Within PET-OMAD-S (machine-learned potential), orthorhombic ZnCu2SiSe2Te2 in Fmm2, no. 42 (+2% uniaxial strain along [001]) is found to have a softest optical mode frequency at q = 0 (negative if unstable) of 56.70 cm⁻¹.

Within PBEsol, Sn7Ge9 in P3m1 is found to have a softest optical mode frequency at q = 0 (negative if unstable) of 21.95 cm⁻¹.